Crystal & Space group & System & Method & Remark & Result \\
\hline
IrNiSi$_2$ & Pmm2 & - & DFT-PBEsol & - & lattice constant a 2.906 Å; lattice constant b 3.470 Å; lattice constant c 4.933 Å; density 10.25 g/cm³; mean distance to the nearest neighbour 2.358 Å \\
TiPdSi & F222 & keeping the TiGeSi lattice & DFT-PBE & - & density of states within about 0.2 eV of the Fermi level 0.754 states/eV per atom \\
Al2TeSe & R3m & - & DFT (LDA) & - & bulk modulus 29 GPa \\
TlAlPAs & P3m1 & keeping the InAlPAs lattice & PBE+D3(BJ) & - & calculated band gap 0.00 eV \\
Zr$_3$CN & R3c & +2.4% (0001) biaxial strain & DFT-PBE & - & volume 15.5 Å³/atom \\
FeB-type manganese monoboride & - & ferromagnetic (010) planes stacked antiferromagnetically & DFT-r2SCAN & - & density of states within about 0.2 eV of the Fermi level 0.450 states/eV per atom; largest spin moment on one atom 2.334 μB \\
CdZnSe2 & P-4m2 & - & Stillinger-Weber (force field) & - & volume 25.1 Å³/atom \\
NbRu & P4/mmm & +3.6% shear strain between [110] and [001] & DFT-r2SCAN & - & density of states within about 0.2 eV of the Fermi level 1.112 states/eV per atom; mean Fermi velocity 4.734 10⁵ m/s; energy relative to the unstrained cell 3.338 meV/atom; shear stress 1.863 GPa \\
hcp Nb & P63/mmc & - & PET-OMat-S (machine-learned potential) & - & lowest optical phonon at the zone centre (negative if imaginary) -75.03 cm⁻¹ \\
Ba$_2$ZrSnO$_6$ & P4/mmm & - & DFT-PBE & - & lattice constant a 4.224 Å; lattice constant c 8.377 Å; density 6.451 g/cm³; mean distance to the nearest neighbour 2.270 Å \\
WPtSe$_2$Te$_2$ & P2/m & - & PET-OMat-S (machine-learned potential) & doubtful: it includes the strain energy of another functional's geometry & formation energy -0.13 eV/atom \\
BiSbSe$_3$ & R3m & - & DFT-PBEsol & - & density of states within about 0.2 eV of the Fermi level 0.192 states/eV per atom \\